Q: What does HSE06 ΔSCF on r2SCAN geometries give for the Al_Ga–O_i complex in InGaZnO4 (space group P2/m, #10) (Ga and Zn ordered in rows, charge 0, on the O site with 1 Ga at 1.94 Å and 3 In at 2.21 to 2.23 Å, atom: O with 1 Al at 1.84 Å, 2 Zn at 1.97 Å, 1 Ga at 2.01 Å and 1 O at 2.37 Å, 1.8 Å from the defect) (remark: such values missed their lab check)?
A: The O 1s XPS chemical shift vs. the equivalent site in the defect-free crystal is -0.05 eV and the O 1s core-level binding energy shift relative to the average over O sites in the perfect crystal is 0.01 eV.